r2SCAN+rVV10 run on Al2Se3 (Cc) finished: density = 3.90 g/cm³, cohesive energy = 4.11 eV/atom [observed: density = 3.91 g/cm³ (monoclinic); Al2Se3 (phase not stated): cohesive energy = 3.93 eV per atom (heats of formation)]